{"formula": "SrHOI", "sg": "C2/m", "case": "neutral Sr vacancy, 32-atom cell", "xc": "r²SCAN", "remark": "doubtful: the moment doesn't fit the electron count, so bands are partly filled on this k-mesh", "total magnetization of the cell [μB]": 1.334, "highest spin moment of any atom [μB]": 0.437}
{"formula": "B2 CoFe", "case": "substitutional ruthenium on the cobalt site, 1 in 16", "xc": "MACE-MPA-0 (machine-learned potential)", "ΔE_sub [eV]": 0.77}
{"formula": "Ba2GeSe4", "sg": "No. 11", "case": "substitutional tin on the germanium site, 1 in 4", "xc": "DFT-LDA", "remark": "doubtful: it includes the strain energy of another functional's geometry", "ΔE_sub [eV]": 0.12}
{"formula": "stannite copper iron tin sulfide", "case": "(100) face, 8.1 Å film", "xc": "PBEsol+SOC", "remark": "not the ground state", "work function [eV]": 5.34}
{"formula": "CsTlTcFCl5", "sg": "No. 44", "xc": "HSE", "remark": "doubtful: the average over energy may be far from the value at the Fermi level itself, and can even change the other way", "density of states within about 0.4 eV of the Fermi energy [states/eV per atom]": 0.343}
{"formula": "Ca6ZnAl", "sg": "No. 139", "case": "(100) face, 5.3 Å film", "xc": "HSE", "computed bandgap [eV]": 0.00}
{"formula": "Na2PtSe2", "sg": "No. 36", "case": "substitutional lithium on the sodium site (8-fold site), 1 in 12", "xc": "HSE", "computed largest gap near EF [eV]": 1.806, "computed E_gap (HOMO-LUMO) [eV]": 1.806}
{"formula": "Ca3Ni7SiGe", "sg": "No. 160", "xc": "GGA-PBEsol", "longitudinal wave velocity of the polycrystalline aggregate [km/s]": 5.530, "polycrystalline transverse sound velocity [km/s]": 3.027, "ΘD (elastic) [K]": 411.6}
{"formula": "Al7P6As", "sg": "Imm2", "xc": "GGA-PBEsol", "length of lattice vector a [Å]": 3.891, "b lattice parameter [Å]": 27.22, "c lattice constant [Å]": 5.495}
{"formula": "TiNbO4", "sg": "No. 51", "case": "(100) face, 5.8 Å film", "xc": "r²SCAN", "highest spin moment of any atom [μB]": 0.245}
{"formula": "Tl2TiCl2Br4", "sg": "C2/m", "case": "(110) surface, 11.5 Å film", "xc": "vdW-DF2", "ionization potential (IP) [eV]": 6.97}
{"formula": "InAl2BAs4", "sg": "No. 160", "xc": "PET-OMAD-S (machine-learned potential)", "G_VRH [GPa]": 33.93, "isotropic Young's modulus in the Voigt–Reuss–Hill (VRH) scheme [GPa]": 87.60, "C11 [GPa]": 112.0, "C12 [GPa]": 46.54, "C13 [GPa]": 40.26, "C33 [GPa]": 154.9}